Computed values

Li3Ga (Fm-3m, cubic), -2.4% (110) biaxial strain | HSE | volume: 15.4 Å³/atom
MgZnSSe (R3m, rhombohedral) | r²SCAN | volumetric mass density: 3.669 g/cm³ | mean nearest-neighbour (NN) spacing: 2.394 Å | cell parameter a: 4.007 Å | unit-cell edge length c: 19.60 Å | mean bond length between the Mg site and its 4 nearest neighbours: 2.475 Å
Co2NiGe2 (R3m), +1.6% uniaxial strain along [11-20], other dimensions held | r²SCAN (remark: without LO-TO splitting) | highest optical phonon frequency at Γ: 274 cm-1
GdSH (P6_3/mmc, hexagonal) | GGA-PBEsol (remark: without LO-TO splitting) | highest optical phonon frequency at Γ: 1191 cm-1
SrIr3Ga2 (P6/mmm, hexagonal) | PET-OMAD-S (machine-learned potential) | wavenumber of the lowest-lying optical phonon at the Brillouin zone centre (negative if imaginary): 33.06 cm-1
Nb2PtSi2 (Immm) | MACE-MPA-0 (machine-learned potential) | wavenumber of the lowest-lying optical phonon at the Brillouin zone centre (negative if imaginary): 98.75 cm-1
Hf2RuPd (P4/mmm, tetragonal) | r²SCAN | volume: 17.5 Å³/atom
LiYTe2 (I4_1/amd, tetragonal) | GGA-PBEsol (remark: without LO-TO splitting) | highest optical phonon frequency at Γ: 169 cm-1
CdSnAsSb (R3m), +1.5% uniaxial strain along [0001] | OFR2 | density of states N(E) averaged over approximately EF ± 0.2 eV: 0.064 states/eV per atom | total energy per atom referenced to zero strain: 1.690 meV/atom | uniaxial stress σ (positive in tension): 0.971 GPa
NbSn2S6 (R-3, rhombohedral) | HSE06+D3(BJ) | volume: 21.2 Å³/atom
Ag6InSb (P-6m2, hexagonal) | PET-OMat-S (machine-learned potential) | compression modulus: 72 GPa
LaYCo (Immm, orthorhombic), uniaxial strain ∥ [100]: +1.6% | r²SCAN | density of states N(E) averaged over approximately EF ± 0.2 eV: 0.856 states/eV per atom | total energy per atom referenced to zero strain: 1.636 meV/atom | uniaxial stress σ (positive in tension): 1.092 GPa
Cs2RbMg3H9 (R-3m), -2% uniaxial strain along [11-20] | GGA-PBEsol | wavenumber of the lowest-lying optical phonon at the Brillouin zone centre (negative if imaginary): 57.05 cm-1
Cd4Bi (P-3m1, trigonal), cell parameters taken from In4Bi | r²SCAN | computed energy band gap: 0.00 eV
PbS2 (I4/mcm), +1.2% uniaxial strain along [100] | HSE | unit-cell edge length c: 7.559 Å | volumetric mass density: 6.315 g/cm³ | mean nearest-neighbour (NN) spacing: 2.407 Å | smallest first-neighbour distance of sulfur: 2.072 Å | first-shell S bond distance (max.): 2.072 Å | average lateral strain: -0.466 %
BaSrGe4P4 (P2/m, monoclinic) | rVV10 (remark: without LO-TO splitting) | highest optical phonon frequency at Γ: 293 cm-1